Computed values

## Ba4FeIrO8 in Cmmm
r2SCAN results
atomic volume: 15.6 A^3/atom

## Na3GaS3 in P21/c
r2SCAN results
atomic volume: 22.4 A^3/atom

## Nb6Mo5Pt in Immm
r2SCAN results
atomic volume: 16.6 A^3/atom

## ThCo2Ge2 in I4/mmm
r2SCAN results
atomic volume: 16.7 A^3/atom

## Pb2EuI6 in R-3m
r²SCAN+rVV10 results
atomic volume: 42.8 A^3/atom

## Sn3O4 in P21/c
r2SCAN results
atomic volume: 16.8 A^3/atom

## ordered Ba0.2Sr0.8O in C2/m
r2SCAN results
atomic volume: 18.0 A^3/atom

## BiTa3O9 in Pnma
r²SCAN+rVV10 results
atomic volume: 12.0 A^3/atom

## TiSn7O16 in Immm
r2SCAN results
atomic volume: 11.9 A^3/atom

## BaCe(PO4)2 in C2/m
r2SCAN results
atomic volume: 15.7 A^3/atom

## TiNi7 in P4/mmm
r2SCAN results
atomic volume: 11.0 A^3/atom

## MgGa2PbAs4 in I-42m
r²SCAN+rVV10 results
atomic volume: 25.5 A^3/atom

## Ba2HfS4 in I4/mmm
r2SCAN results
atomic volume: 27.7 A^3/atom

## CaY2O4 in Fd-3m
r2SCAN results
atomic volume: 15.8 A^3/atom

## Pb2ZrTiO6 in R3
r2SCAN results
atomic volume: 13.5 A^3/atom

## ScZrTcRu in F-43m
r2SCAN results
atomic volume: 17.0 A^3/atom

## CrThN2 in P4/mmm
r2SCAN results
atomic volume: 13.2 A^3/atom

## Nb3C2 in R-3m
rev-vdW-DF2 results
atomic volume: 12.9 A^3/atom

## SrSn3S4 in Pm
HSEsol results
atomic volume: 24.3 A^3/atom

## La2Cu2Sn in Cmmm
r2SCAN results
atomic volume: 24.3 A^3/atom

## TiPtZn2 in Fm-3m
r2SCAN results
atomic volume: 14.3 A^3/atom

## Ho2Co15Ni2 in R-3m
r2SCAN results
atomic volume: 12.5 A^3/atom

## aragonite-type PrBO3
r²SCAN+rVV10 results
atomic volume: 11.9 A^3/atom

## Tb2CI2 in P-3m1
optB86b-vdW results
atomic volume: 27.0 A^3/atom